Simulation summary

## ScZr12Zn3 in P4/mmm
r2SCAN results
imaginary part of the dielectric constant due to interband transitions at 0.5 eV: 97
imaginary part of the dielectric constant due to interband transitions at 0.75 eV: 75
imaginary part of the dielectric constant due to interband transitions at 1 eV: 55
imaginary part of the dielectric constant due to interband transitions at 1.25 eV: 43
imaginary part of the dielectric constant due to interband transitions at 1.5 eV: 35
imaginary part of the dielectric constant due to interband transitions at 2 eV: 21

## NpI2Br2 in P2/m, monoclinic
r2SCAN+rVV10 results
average volume of neptunium atoms by Bader partitioning: 20.6 Å3
average volume of iodine atoms by Bader partitioning: 50.1 Å3
average volume of bromine atoms by Bader partitioning: 37.2 Å3

## strontium calcium uranium nitride Sr3CaU2N6 in C2/m, monoclinic
r2SCAN results
magnitude of the U spin magnetic moment with spin-orbit coupling: 0.78 Bohr magnetons

## Y2PdCuAl4 in Amm2
r2SCAN results
bare Drude plasma energy: 3.30 eV
lowest unscreened intraband plasma energy over electric-field directions: 2.27 eV
lowest plasmon energy: 14.65 eV
LSPR quality factor −ε′/ε″ (λ = 633 nm): 0.00
percentage of solar radiation absorbed by an opaque slab: 43 %
light transmittance τ_v of a 10 nm layer: 20 %

## LaAuZn2 in Cmcm
r2SCAN results
450 nm reflectance: 55 %
550 nm reflectance: 61 %
633 nm reflectance: 56 %
650 nm reflectance: 56 %

## TiMnFeSn in F-43m
r2SCAN results
real part of the dielectric constant at a wavelength of 633 nm: 3.8
imaginary permittivity ε″ at 633 nm: 26

## barium zinc bismuth arsenide Ba2ZnBiAs in Cmc21, orthorhombic
r2SCAN+rVV10 results
color coordinate L*: 71
a*: -2
yellowness (b*): -1
C* (CIELAB color): 2

## MgGaON in Pca21, orthorhombic
r2SCAN results
bulk modulus K: 154 GPa

## cesium silver zinc selenide CsAgZnSe2 in Cmme, orthorhombic
r2SCAN + spin-orbit coupling results
VB spin splitting: 0.00 meV
valence-band spin-splitting strength α_v: 0.00 eV Å
conduction-band spin splitting Δ_c: 0.00 meV
spin-splitting parameter α of the conduction band: 0.00 eV Å

## potassium sodium neptunium selenide K3NaNp2Se6 in C2/m, monoclinic
HSE06 results
calculated band gap: 2.33 eV

## titanium indium nitride Ti6In2N in P-3m1, trigonal
r2SCAN results
average volume per atom: 16.3 A^3/atom

## Y3Cu5 intermetallic in Cmcm, orthorhombic
r2SCAN results
Bader partial charge averaged over Y sites: 1.59 e
Bader partial charge averaged over Cu sites: -0.95 e